Simulation summary

crystal & space group & case & theory & total EPC strength λ & electron mean free path λ (300 K) [nm] \\
\hline
ScNi$_{2}$B$_{2}$ & C2/c & on the lattice of YNi2B2 & PBEsol & 0.573 & 2.796 \\
NiAgGaAl & F$\bar{4}$3m & - & r2SCAN & 0.511 & 9.323 \\
MoPt2-type VPt$_{2}$ & - & - & PBEsol & 0.368 & 7.564 \\
CaSrGaSi & Amm2 & - & r2SCAN & 0.211 & 8.601 \\
Nb$_{2}$C & Pnnm & - & r2SCAN & 0.299 & 8.055 \\
ZrNbTi$_{2}$N$_{4}$ & Pmm2 & on the lattice of ZrNbW2N4 & r2SCAN & 0.924 & 2.262 \\
MgPd$_{2}$Ga & Cmcm & - & r2SCAN & 0.486 & 9.261 \\
RuPdGa2 & Fm-3m & - & r2SCAN & 0.358 & 10.75 \\